We ran r2SCAN meta-GGA on a Zn atom (bonded to 4 O; 3.46 Å from the defect) at interstitial H (charge -1; as H on metal; nearest metals Zn at 1.6 Å, Zn at 1.8 Å, Zn at 3.0 Å, Zn at 3.0 Å and Zn at 3.2 Å) in Ga-Zn-O in the amorphous phase (Ga:Zn at. ratio 1:5) (remark: such values missed their lab check; a learned potential made the glass; usually not the lowest form at this charge) and found that its quadrupole coupling C_Q of ⁶⁷Zn is 22.2 MHz and its field-gradient asymmetry η is 0.41.

When the reaction La(OH)* + 2 Cl* → La vacancy + LaCl2(OH)(g) at a top La atom (originally bonded to 8 Cl) on LaCl3(10-10) slab (in-plane supercell area: 1.96 nm2) is calculated with rev-vdW-DF2//r²SCAN+rVV10 (remark: not checked against measurements), the desorption energy of the etch product is 4.63 eV.

When Al-P bond oxidation in an aqueous medium with H2O2 as the oxidizing agent (AlP represented by an AlCl2(H2O)-PH2 cluster) (3 additional explicit water molecules, 1 M etchant, stepwise oxidation) is calculated with PBE0-D3(BJ)/SMD//B3LYP-D4 (remark: this method missed its lab check; the change with temperature is unreliable; the metal has fewer neighbors than in many solids, so may react far more easily than its film; the metal may hold too few waters; ωB97M-V's barriers on metals are below measured ones), the log10 of the Eyring rate per bond in s⁻¹ (80 °C, 1 mol/L of etchant) is 2.5.

When a Zn atom (bonded to 4 O; 2.67 Å from the defect) at interstitial H (charge +1; as a hydroxyl; nearest metals In at 2.3 Å, In at 2.5 Å, In at 2.6 Å, Zn at 2.7 Å and In at 2.8 Å) in non-crystalline In–Ga–Zn oxide with [In]:[Ga]:[Zn] = 3:2:1 is calculated with r2SCAN meta-GGA (remark: such values missed their lab check; a learned potential made the glass), the quadrupole coupling C_Q of ⁶⁷Zn is -19.4 MHz and the field-gradient asymmetry η is 0.81.

We ran BEEF-vdW on rev-vdW-DF2 geometries on an ordered monolayer of the thiol C6H6S (R-SH → RS* + ½ H2, R = phenyl) on bare Ni(111) (remark: not checked against measurements; a small difference, which magnifies errors; at one density or more, a ring has leant over, and binds through its carbons) and found that its reaction energy per added molecule (on going from 3.21 to 3.85 per nm², negative if favourable) is -2.1 eV and its reaction energy per added molecule (on going from 3.85 to 4.81 per nm², negative if favourable) is -1.9 eV.

When a surface O atom (bonded to 2 Hf, and to C of the adsorbate; 0.2 Å above the adsorbate-free surface's top heavy atom; one of 2 alike) beside intact adsorbed CoCp(CO)2 on clean m-HfO2(001) (coverage 0.95 × 10¹⁴ cm⁻²) is calculated with HSE06 ΔSCF on r²SCAN+rVV10 geometries (remark: its lab check passed, but had no case like this; the surface is metastable, as it has a lower form; a bond of the surface opens; less sure, as electrons probably drifted into a level that the hole pulls down), the core-level O 1s binding energy (from the vacuum level of the adsorbate-free surface, calibrated to one measured line) is 537.32 eV and the core-level O 1s binding-energy shift (relative to the substrate's own line) is 1.27 eV.

When a Bi monomer on W(100) is calculated with RPBE (remark: the same calculation in r2SCAN+rVV10 missed its lab check on metal adatoms), the adsorption energy from the free atom (negative if bound) is -4.160 eV.

We ran B3LYP-D4/C-PCM on the first transition state for Ge–Si bond cleavage in Ge(SiH3)(OH)F-SiH3 (SiGe cluster model) by HF in water (3 further explicit waters, etchant at 1 mol/L, associative path; at this point: Ge-F forms and H transfer) and found that its Ge-Si distance (bond to the leaving group) is 2.393 Å, its magnitude of the imaginary frequency is 125 cm-1, its Ge-F distance (forming bond) is 2.298 Å and its angle between the forming bond and the bond to the leaving group is 79 degrees.